Calculated properties

According to HSE06, cubic HfOS [P213] has a theoretical smallest direct band-gap energy Eg,dir of 4.78 eV.